non-crystalline InGaZnO4 formed by cooling at 3 kelvin per picosecond, O atom (neighbours Ga at 1.94 Å (which has 5 O), Zn at 2.01 Å (4 O), In at 2.06 Å (4 O); 2.79 Å from the defect) at an O vacancy (charge 0; the missing O was bonded to 1 Ga and 2 Zn; nearest metals Ga at 1.4 Å, Zn at 1.8 Å, Zn at 1.9 Å, Ga at 2.9 Å and Ga at 3.0 Å) / r2SCAN with a full core hole (remark: such values missed their lab check; a learned potential made the glass) / chemical shift of the O K absorption edge onset vs. the same atom with the defect absent -0.85 eV / change in oxygen K-edge X-ray absorption centroid energy from that of the same atom without the defect 0.30 eV